DFT results

Q: What does r2SCAN+rVV10 give for Li2CaGeO4 (lithium calcium germanate) in I-42m?
A: The calculated bandgap energy is 5.00 eV.

Task: estimate the hybrid DFT (HSE06) result for Ra2AgScO4 in P4/mmm.
Answer: calculated bandgap energy 3.27 eV

Q: What does DFT (PBEsol) give for Fe8Al2Si in C2/m?
A: The calculated bandgap energy is 0.00 eV.

Q: What does r2SCANh give for HfTi12Sn3O32 in C2?
A: The calculated bandgap energy is 3.82 eV.